| crystal | space group | system | functional | result |
|---|---|---|---|---|
| MoWGe2Si2 | Cmmm | 1 + 1 superlattice | PBEsol+SOC | DOS near EF (about ±0.4 eV) 0.197 states/eV per atom |
| In3GaTe2Se2 | P3m1 | - | r2SCAN+D3(BJ) | average volume per atom 31 Å3/atom |
| AgPt | No. 59 | m/n superlattice, m = 2, n = 2 | PET-OMAD-S (machine-learned potential) | average volume per atom 16 Å3/atom |
| NiWNb₂Mo₄ | No. 123 | m/n superlattice, m = 1, n = 1 | PET-OMat-S (machine-learned potential) | K0 216 GPa |